- Ba4ZrV3O12 (C2): r2SCAN+U maximum spin moment within an atomic sphere 0.74 μB
- Ag1 K1 Sb1 Se3 (#11): r2SCAN+rVV10 mean net atomic charge of K from Bader analysis 0.81 e, mean net atomic charge of Ag from Bader analysis 0.24 e, mean net atomic charge of Sb from Bader analysis 1.12 e, mean net atomic charge of Se from Bader analysis -0.72 e
- Mg2NiPt (Cmmm): DFT (r2SCAN) D(EF) 0.24 per eV per atom
- Ba2 La1 Se3 (#164): r2SCAN+rVV10 n(Ba 5p) per atom summed over filled states 6.0, centre of gravity of the occupied Ba 5p states with respect to the Fermi energy -14.28 eV, n(La 5d) per atom summed over filled states 2.1, n(La 4f) per atom summed over filled states 0.2, centre of gravity of the occupied La 4f states with respect to the Fermi energy -3.02 eV, n(Se 4p) per atom summed over filled states 5.1
- Y3Rh2In3 (P-62m): DFT (r2SCAN) formation enthalpy -0.77 eV per atom
- F6 Fe1 Li1 Zn1 (#150): r2SCAN+U mean Li Bader volume 2.8 Å^3, mean Zn Bader volume 8.6 Å^3, mean Fe Bader volume 7.2 Å^3, mean F Bader volume 12.9 Å^3
- Ce1 Na1 Pb2 S4 (#10): hybrid DFT (HSE06) calculated energy gap 2.17 eV
- Cr13 V2 (#2): DFT (r2SCAN) atomic volume 12.9 Å^3/atom
- C1 Sc8 Se3 Te3 (#166): DFT (r2SCAN) interband part of Im ε(ω) at a photon energy of 3 eV 6.1, interband part of Im ε(ω) at a photon energy of 5 eV 7.7
- Rb3Sc2CrS6 (C2/m): r2SCAN shifted to the HSE06 gap RI (λ = 589 nm, ⊥ ab plane) 2.34, nb(589 nm) 2.58, refractive index for 589 nm light polarised parallel to the a-axis 2.59
- C1 Cu1 Nb3 (#63): DFT (r2SCAN) mean Nb Bader volume 14.8 Å^3, mean Cu Bader volume 16.7 Å^3, mean C Bader volume 11.4 Å^3
- C20H22N4O6 (P-1): r2SCAN+SOC spin-splitting energy ΔE (VB) 0.00 meV, spin-splitting parameter α of the valence band 0.00 eV Å, spin splitting of the conduction band 0.00 meV, conduction-band spin-splitting coefficient α 0.00 eV Å
- Rb3GdI6 (C2): hybrid DFT (HSE06) calculated Eg (direct) 4.40 eV, bandgap calculated with spin–orbit coupling (SOC) 3.92 eV
- Ac3Ni2MnO9 (P-3m1): r2SCAN+U μ_Ni 1.44 μB, μ_Mn 2.81 μB
- Cs1 Rh5 S8 (#12): DFT (r2SCAN) conduction-band density-of-states effective mass 5.3 m₀, effective density of states in the conduction band at room temperature 3.1e+20 per cm³, splitting between the lowest and second-lowest conduction bands 0.17 eV, mh 2.0 m₀, hole density-of-states effective mass 4.5 m₀, effective density of states for holes at room temperature 2.4e+20 per cm³
- SrCaS6 (C2): DFT (r2SCAN) n(S 3p) per atom summed over filled states 4.6, centre of gravity of the occupied S 3p states with respect to the top of the valence band -3.86 eV
- Y12Ni6Au (Im-3): DFT (r2SCAN) calculated energy gap 0.00 eV
- In4 Pt1 Sc5 (#123): DFT (r2SCAN) d ln μ/d ln V of the magnetic moment μ 0.17, bulk modulus under hydrostatic loading 78.3 GPa
- ordered La₃PSe₁.₅S₀.₅ (#12): r2SCAN+rVV10 calculated energy gap 0.00 eV
- Au1 Cu2 Pt5 Y2 (#127): DFT (r2SCAN) shortest Pt–Cu distance 2.51 Å, shortest Y–Cu distance 2.64 Å, shortest Pt–Au distance 2.83 Å
- Ba1 O7 Sr2 Ti2 (#139): hybrid DFT (HSE06) calculated Eg (direct) 3.54 eV, bandgap calculated with spin–orbit coupling (SOC) 3.35 eV
- Hf1 Rb2 S6 Y2 (#12): r2SCAN+rVV10 shifted to the HSE06 gap RI (λ = 589 nm, ⊥ ab plane) 2.19, refractive index for 589 nm light polarised parallel to the a-axis 2.36, nb(589 nm) 2.37
- La6Sn2AsTe3 (C2/m): r2SCAN+rVV10 atomic volume 33.9 Å^3/atom
- KH7C3O3 (C2/m): r2SCAN+rVV10 K-site Vzz -1.37 ×10²¹ V/m², K quadrupolar asymmetry parameter ηQ 0.42, magnitude of the K quadrupole coupling constant 2.00 MHz, K NQR frequency ν_NQR (highest line) 1.03 MHz